First-principles data

compound & space group & functional & bulk modulus B [GPa] \\
\hline
BiNa4Rb8As3 & No. 44 & DFT-PBEsol & 14 \\
MnCu4Te4 & No. 121 & PET-OMat-S (machine-learned potential) & 51 \\
Cu2AgNi & No. 160 & DFT-PBEsol & 163 \\
CoMoSi & No. 216 & PET-OMat-S (machine-learned potential) & 177 \\
Ni7Ti6 & No. 166 & DFT-PBEsol & 181 \\
La4PtSeTeS & Imma & PET-MAD-S 1.6 (machine-learned potential) & 64 \\
In2BaO4 & No. 227 & DFT-PBEsol & 118 \\
CuSc6Se2 & No. 189 & MACE-MPA-0 (machine-learned potential) & 74 \\